Calculated properties

Formula & Symmetry & System & Theory & Remark & Substitution energy [eV] \\
\hline
NbCrPt6 & P4/mmm, No. 123 & vanadium replacing Cr, 1-in-4 replacement & r2SCAN & - & -0.4 \\
La8GeP3Te4 & R-3m, No. 166 & S replacing Te (STe) (site 1 of 2), 1-in-8 replacement & PBEsol & - & -0.9 \\
VW & Pm-3m & Ti substituting for V, 1 in 16 & HSE06 & - & 0.7 \\
InSbO3 & R3m & Ge substituting for Sb, 1 in 7 & r2SCAN+rVV10 & - & 1.2 \\
IGZO & R3m, No. 160 & Re replacing Ga (ReGa), 1-in-4 replacement & HSE06 & doubtful: it includes the strain energy of another functional's geometry & 4.3 \\
Mg2NiGa8 & Cmmm & Pb substituting for Ga (site 2 of 3), 1 in 24 & r2SCAN & - & 0.7 \\
Au4Zn3In & Pmma, No. 51 & Cd replacing In (CdIn), 1-in-4 replacement & HSE06 & - & -0.2 \\
scandium oxyfluoride & Fddd, No. 70 & Mg replacing Sc (MgSc), 1-in-8 replacement & PBEsol & - & 5.0 \\
ScIr2In & P4/mmm & Ag substituting for Ir, 1 in 16 & PBEsol & - & 0.9 \\
wurtz-stannite Ag2CdSiS4 & - & Pb replacing Ag (PbAg), 1-in-8 replacement & SCAN+rVV10 & doubtful: it includes the strain energy of another functional's geometry & 1.3 \\
D019 MoCo3 & P63/mmc & In substituting for Mo, 1 in 6 & PBEsol & - & 1.5 \\
Ag3NO3Se & R3c, No. 161 & Sn replacing Se (SnSe), 1-in-4 replacement & LAK & doubtful: it includes the strain energy of another functional's geometry & 0.2 \\
V15Rh & Pm-3m & Ti substituting for V (site 4 of 4), 1 in 30 & r2SCAN+SOC & doubtful: it includes the strain energy of another functional's geometry & 0.3 \\
ScInGa2N4 & C2/m, No. 12 & Cd replacing Ga (CdGa), 1-in-8 replacement & PBEsol & - & 2.6 \\
Fe2CoGe & F-43m, No. 216 & Zr replacing Co (ZrCo), 1-in-8 replacement & PBEsol & - & 1.0 \\
tin(IV) sulfide & I4_1/amd, No. 141 & Pb replacing Sn (PbSn), 1-in-8 replacement & PET-OMat-S (machine-learned potential) & - & 1.2 \\